formula & symmetry & case & functional & remark & result \\
\hline
Ba2ScP2 & C2/c & arsenic-for-phosphorus substitution, 1 in 12 & r²SCAN & - & lattice constant a 9.693 Å; unit-cell parameter b 13.09 Å; unit cell dimension c 6.588 Å; mean distance between the dopant and its 2 nearest neighbours 2.677 Å; volumetric strain based on volume per atom 0.551 % \\
NbGe2 & P3212 & Zn substituting for Ge, 1 in 18 & LDA & doubtful: it includes the strain energy of another functional's geometry & substitutional energy 0.24 eV \\
W2MoSe2Te4 & P3m1 & neutral Te-on-Se antisite (site 1 of 2), 36-atom cell & r2SCAN+rVV10 & - & average outward breathing displacement of the defect's nearest neighbours 0.057 Å; maximum displacement of a host atom from its unrelaxed position 0.062 Å \\
rock-salt NbC & Fm-3m & Sc substituting for Nb, 1 in 16 & r²SCAN & - & N(E) within ~0.4 eV of E_F 0.350 states/eV per atom \\
ZrTa5C6(0 1 0) & Cmmm & 20.1 Å film & PBEsol & - & N(E) within ~0.2 eV of E_F 0.321 states/eV per atom \\
Ca5Au4Ge(1 1 0) & P4/mmm & 10.0 Å film & optB88-vdW & - & work function 3.25 eV \\
TaAs & P63/mmc & (10-10) surface, 17.3 Å film & LDA & - & work function 4.68 eV \\
Ti6Ru5Ir & Immm & - & MACE-MPA-0 (machine-learned potential) & - & minimum optical phonon frequency ω_min at the Γ point (imaginary modes negative) 109.1 cm⁻¹ \\